DFT results

Formula & Symmetry & Method & Density of states within about 0.4 eV of the Fermi level [states/eV per atom] & Energy of mixing from MgHfPd2 and MgHfNi2 in the P4/mmm structure [meV/atom] \\
\hline
orthorhombic intermetallic Mg₃Hf₃NiPd₅ & Cmm2 & SOGGA & 0.582 & 1.653 \\